## Si at the Σ11 (113)[1-10] symmetric tilt grain boundary in fcc Cu, 1.18 at/nm² of solute
r2SCAN results
remark: this method missed its lab check
segregation energy from its most stable site in bulk Cu (negative if bound) (most stable site): -0.08 eV

## gas-phase reaction TaO(OH)3 → TaO(OH)2 + OH
r2SCAN-D4//PBE0-D3(BJ) results
remark: not checked against measurements
bond dissociation enthalpy at 298 K: 523.0 kJ/mol

## gas-phase reaction Y(allyl)3 → Y(allyl)2 + allyl
a collision-limit estimate on ωB97M(2)//PBE0-D3(BJ) results
remark: not checked against measurements
log10 of an upper bound on the high-pressure rate constant in s⁻¹ (200 °C): -14.2
log10 of an upper bound on the high-pressure rate constant in s⁻¹ (300 °C): -8.2
log10 of an upper bound on the high-pressure rate constant in s⁻¹ (400 °C): -4.0

## α-quartz SiO₂, pair made of the lithium interstitial and a carbon-on-oxygen substitution, charge -1, C1 symmetry, atom: the defect's C, with 3 Si as neighbours
r2SCAN results
single-atom (Einstein) wavenumber (stiffest axis, with all other atoms held): 1017 cm-1
single-atom (Einstein) wavenumber (middle axis, with all other atoms held): 946 cm-1
single-atom (Einstein) wavenumber (softest axis, with all other atoms held): 406 cm-1

## rutile TiO₂ with 2 Ti replaced by Al and 1 oxygen vacancy in a supercell of 8 formula units, most stable configuration found, (101)-oriented film pseudomorphic on SnO₂, P1 symmetry, axes of the ideal rutile cell
LDA results
remark: not checked against measurements; the cell is polar, so this may be a frozen ferroelectric's response; undoped rutile TiO2 comes out much too soft; includes local shifts around the defects
ionic polarization from formal charges: 21.1 μC/cm²

## a shorted capacitor of tetragonal (P4mm) PbTiO3 (001) between Rh-ended RhAl(001) electrodes, 17 cation planes thick, ending in PbO, CsCl-type RhAl strained to fit the film, abrupt single-domain model
RPBE on r2SCAN+rVV10 geometries results
remark: the same calculation in HSE06 missed its lab check; the electrode is strained by up to 7.8%
electron barrier (interface that the polarization points away from): 0.79 eV
electron barrier (interface that the polarization points toward): 0.49 eV
hole barrier (interface that the polarization points away from): 0.99 eV
hole barrier (interface that the polarization points toward): 1.29 eV

## C (Fd-3m), I on C's site, charge +1, no free-carrier scattering, 1e20 defects/cm³, 300 K, relaxation-time approximation
r2SCAN + T-matrix and Boltzmann transport results
remark: this method missed its lab check on dopants that give free carriers
phonon frequency (below which 50% of the heat is carried): 11 THz
phonon mean free path (below which 50% of the heat is carried): 100 nm

## gas-phase reaction GaI3 + NH3 → GaI2(NH2) + HI
ωB97M-V results
remark: not checked against measurements; the saddle lies below the separated products; the barrier from the reactants' complex may be much higher
activation enthalpy at 298 K (one step, from separated reactants): 66.4 kJ/mol
Gibbs energy of activation at 298 K and 1 bar (one step, from separated reactants): 108 kJ/mol
Gibbs energy of activation at 500 K and 1 bar (one step, from separated reactants): 136 kJ/mol
Gibbs energy of activation at 700 K and 1 bar (one step, from separated reactants): 165 kJ/mol
activation entropy at 298 K and 1 bar (one step, from separated reactants): -138 J/(mol K)

## a-InGaZnO (In:Ga:Zn = 4:2:3), Zn atom (bonded to 4 O; 2.65 Å from the defect) at interstitial H (charge -1; as a hydroxyl; nearest metals Zn at 2.7 Å, Ga at 2.7 Å, Zn at 2.7 Å, In at 2.8 Å and In at 3.0 Å)
r2SCAN results
remark: not checked against measurements; a learned potential made the glass; metals trap two of the electrons, and in HSE06 such forms are almost never as stable as charge +1; includes a lasting rearrangement of the glass; without the cell's charged background, about 0.2 eV higher per unit of positive charge; with the core hole its sign may differ
initial-state Zn 1s binding-energy shift (relative to its element's mean in the defect-free film): 0.30 eV
initial-state Zn 1s binding-energy shift (relative to the same atom without the defect): 0.21 eV

## splitting of the silicon model compound Si(OH)₃-SiH₃ at the Si-Si bond by the F⁻ anion in water, with 4 extra explicit water molecules and 1 M etchant, via an associative route
ωB97M-V/C-PCM//B3LYP-D4 results
remark: this method missed its lab check
Gibbs energy of the product complex relative to the separated reactants (25 °C): -98.8 kJ/mol

## one Hf atom on free-standing graphene with a Stone-Wales defect, where it lands
r2SCAN+rVV10 results
Bader charge of Hf: 1.58 e
Hirshfeld moment of Hf: 0.00 μB
net spin moment: 0 μB
shortest Hf-C distance: 2.14 Å

## InSb (F-43m), slip by 1/2[1-10] on (111), in the shuffle set, under 3% tensile strain along the plane's normal, counting the work against that constant stress
LDA on r2SCAN geometries results
remark: not checked against measurements
unstable stacking fault energy (relaxed only along the normal): 664 mJ/m²

## BPSG (Si₂₈B₆P₄O₇₅ model, Si:B:P = 14:3:2), one triplet O2 molecule, at one cell's bottleneck, in a ring of 7 Si, 1 B, 3 P and 11 O atoms, centred 2.42 Å from the nearest atom of the undisturbed glass, closest contact O to O 2.57 Å
r2SCAN on r2SCAN+rVV10 geometries results
remark: not checked against measurements; the glass is a bond-switching model; the search can miss sites where the gas takes an electron or reacts
barrier to permeation (highest point of the easiest path through the glass, relative to the free gas): 0.52 eV
barrier to diffusion (highest point of the easiest path through the glass, relative to the lowest site): 0.62 eV

## the reaction AlI2* → AlI* + I* on Al-terminated γ-TiAl(110)
harmonic transition-state theory on r2SCAN+rVV10//rev-vdW-DF2 results
remark: the same calculation in rev-vdW-DF2 missed its lab check on barriers; the slab's lower magnetic state isn't used
log10 of the forward rate constant in s⁻¹ (200 °C): 9.7
log10 of the forward rate constant in s⁻¹ (300 °C): 10.2
log10 of the forward rate constant in s⁻¹ (400 °C): 10.5
log10 of the backward rate constant in s⁻¹ (300 °C, per site at unit coverages): 11.7

## adsorbed MoCl₅ on bare Ru(0001), not dissociated, surface concentration 0.99E14 cm-2
r2SCAN+rVV10 results
shortest bond from adsorbate Mo to surface Ru: 2.46 Å
shortest bond from adsorbate Cl to surface Ru: 2.39 Å
largest change in Mo-Cl bond length on adsorption: 0.350 Å

## gaseous LaOCl, name: chlorooxolanthanum
binary-encounter-Bethe (BEB) theory on Hartree-Fock orbitals with an ωB97M-V threshold results
remark: not checked against measurements; Hartree-Fock's electronic state may differ from DFT's
peak total electron-impact ionization cross section: 10.7 Å²
electron energy at the peak of the ionization cross section: 72 eV